Calculated properties

| compound | symmetry | system | method | remark | result |
|---|---|---|---|---|---|
| β-gallium sesquioxide | - | Na on the Ga site (Na_Ga), on the Ga site with 6 O neighbours at a mean 2.00 Å, net spin 1 μB at charge -1 and 0 μB at charge -2 | r²SCAN | such energies were too low in their lab check | vertical photoluminescence energy for electron capture at charge -1 1.78 eV; vertical absorption energy for exciting an electron from the defect at charge -2 to the conduction band 2.76 eV |
| beta-trisilicon tetranitride | - | vanadium on the Si site, charge -1, spin 1, about Cs symmetry, nucleus: Si with 4 N at 1.69 to 1.75 Å, 3.16 Å from the atom with the most spin, mean of 2 alike | HSE06 | the isotropic part lacks core polarization | ²⁹Si HFC A_xx (principal value of smallest magnitude) -10.5 MHz; ²⁹Si principal hyperfine coupling constant (intermediate in magnitude) -10.7 MHz; silicon-29 hyperfine interaction along the principal axis of strongest coupling -13.2 MHz |
| argutite (germanium(IV) oxide) | - | Rh on the Ge site (Rh_Ge), charge 0, spin 1/2, about D2h symmetry, nucleus: Ge with 6 O at 1.86 to 1.92 Å, 2.9 Å from the atom with the most spin, mean of 2 alike | DD-PBE0 on HSE06 geometries | the isotropic part lacks core polarization | isotropic ⁷³Ge hyperfine constant 1.96 MHz; uniaxial part (A∥ − A_iso)/2 of the Ge-73 hyperfine tensor -0.07 MHz |
| bond-breaking step N2O* → N2* + oxygen adatom on ruthenium (0001) with a preadsorbed PF3 density of 2.9 nm⁻² | - | 1.02 nm² cell | harmonic transition-state theory on r2SCAN+rVV10//rev-vdW-DF2 | the same calculation in rev-vdW-DF2 missed its lab check on clean surfaces' barriers | log10 of the forward rate coefficient in s⁻¹ at 200 °C 11.3; log10 of the forward rate coefficient in s⁻¹ at 300 °C 11.6; log10 of the forward rate coefficient in s⁻¹ at 400 °C 11.7; log10 of the reverse reaction rate per site in s⁻¹ at unit coverages and 300 °C -15.4; log10 of the reactive sticking coefficient at 300 °C, neglecting site blocking by the layer 0.0 |
| cubic zirconium(III) nitride (ZrN) | Fm-3m | in uniaxial strain normal to (100), lateral lattice held | r²SCAN | past the first instability in r2SCAN | d(Zr–N) of the most stretched bond at tensile strain ε = 12% 2.568 Å; d(Zr–N) of the most stretched bond at tensile strain ε = 15% 2.637 Å; d(Zr–N) of the most stretched bond at tensile strain ε = 18% 2.706 Å |
| a-In-Zn-O (cation ratio In:Zn = 1:5) | - | Zn atom (bonded to 4 O at 1.94 to 2.04 Å), defect-free, quenched sample 6 | r2SCAN with semicore states | such values missed their lab check; a learned potential made the glass | QCC C_Q for Zn-67 13.1 MHz |
| AbA/BcB/CaC/AbA/CaC/BcB-stacked 6-layer MoS2 | - | sites lettered from the bottom, anions in capitals | LDA | not checked against measurements | interlayer gap d between layers 1 and 2 from the bottom, measured between facing atomic planes 2.888 Å; interlayer gap d between layers 2 and 3 from the bottom, measured between facing atomic planes 2.897 Å; interlayer gap d between layers 3 and 4 from the bottom, measured between facing atomic planes 2.899 Å; interlayer gap d between layers 4 and 5 from the bottom, measured between facing atomic planes 2.897 Å; interlayer gap d between layers 5 and 6 from the bottom, measured between facing atomic planes 2.888 Å |
| amorphous indium gallium zinc oxide with an atomic ratio of In:Ga:Zn = 2:1:3 | - | In atom (bonded to 5 O at 2.02 to 2.20 Å), defect-free, quenched sample 5 | r2SCAN with semicore states | such values missed their lab check, which had only other elements; a learned potential made the glass | ¹¹⁵In NQCC (C_Q) -139 MHz |